First-principles data

## GeSi2 (C2/m), +3% uniaxial strain along [100]
DFT-LDA results
remark: doubtful: the gap is so narrow that the bands may be inverted
hole effective mass (harmonic mean over directions): 0.194 m₀

## K2Sn2PSb (P3m1, trigonal)
DFT (PBE) results
remark: doubtful: the gap is so narrow that the bands may be inverted
hole effective mass (harmonic mean over directions): 0.220 m₀